Computed values

SOGGA run on Mn2FeS4 [Cm, no. 8], substitutional zinc on the manganese site (ZnMn) (6-fold site), 1 in every 8 substituted (remark: doubtful) finished: electronic DOS in a window of about ±0.4 eV centered on the Fermi energy = 0.671 states/eV per atom, spin polarization around the Fermi energy = -3.63 %, net magnetic moment of the simulation cell (spin only) = 3.427 μB, maximum site-projected spin moment = 3.454 μB
TM run on Rh3CaO4 [Pm-3n, no. 223], neutral calcium on the rhodium site (CaRh), 32-atom host supercell finished: electronic DOS in a window of about ±0.4 eV centered on the Fermi energy = 0.765 states/eV per atom
HSE06 run on Ni5ZnAl2 [Cmmm] finished: electronic DOS in a window of about ±0.4 eV centered on the Fermi energy = 0.212 states/eV per atom
HSE06 run on PtCaH4 [Immm, no. 71] finished: length of lattice vector a = 3.926 Å, b lattice parameter = 4.820 Å, lattice constant c = 6.928 Å, volumetric mass density = 6.059 g/cm3, mean nearest-neighbour distance = 1.792 Å, min. internuclear distance = 1.634 Å